r2SCAN meta-GGA gives an O atom (bonded to 1 In and 3 Zn; 3.36 Å from the defect) at an O vacancy (charge +2; the missing O was bonded to 2 In and 2 Zn; nearest metals Zn at 2.2 Å, In at 2.4 Å, In at 2.4 Å, Ga at 3.0 Å and Zn at 3.5 Å) in amorphous InGaZnO4 (remark: not checked against measurements; a learned potential made the glass; includes a lasting rearrangement of the glass; without the cell's charged background, about 0.2 eV higher per unit of positive charge; with the core hole its sign may differ) an initial-state O 1s core-level binding energy shift relative to the O average in the defect-free film of -0.16 eV and an initial-state O 1s core-level binding energy shift relative to the same atom in the defect-free structure of -0.43 eV.